Calculated properties

DFT (LDA) gives CrPI (space group P-6m2) a density of states within about 0.2 eV of the Fermi energy of 0.620 states/eV per atom, a spin polarisation near the Fermi level of 61.12 % and a maximum site-projected spin moment of 3.709 μB.
revPBE predicts that YAlO3 (space group R-3) (under an applied pressure of 2 GPa) has a calculated min. direct gap of 4.911 eV.
PET-OMat-S (machine-learned potential) gives NaLuO2 (space group I4_1/amd) ((001) in-plane biaxial strain of +1.5%) a volume of 13.1 Å^3/atom.
DFT (r2SCAN) gives TaNb2VO10 (space group Pm) (uniaxially strained by -2% along [010]) a volume of 13.4 Å^3/atom.
DFT (PBE) predicts that Dy4Ni9Si4P (space group R-3m) has a length of lattice vector a of 5.159 Å and a lattice parameter c of 33.63 Å.
PBEsol+U gives EuTe (space group Fm-3m) a net magnetic moment μ of 3.50 μB/atom.
PET-OMat-S (machine-learned potential) gives ordered Ga0.5Al0.5N (space group P3m1) (uniaxially strained by +0.75% along [0001]) a strain-induced change in total energy of 0.627 meV per atom and a uniaxial stress (tension positive) of 2.476 GPa.
DFT (PBEsol) predicts that Ta2TiC3 (space group P-3m1) (uniaxially strained by +1.5% along [0001]) has a volume of 10.7 Å^3/atom.